Computed values

Within GFN1-xTB (tight binding), Ga3PAs2 (Cm) (uniaxially strained by +1% along [010]) is found to have a minimum optical phonon frequency ω_min at the Γ point (imaginary modes negative) of 54.64 1/cm.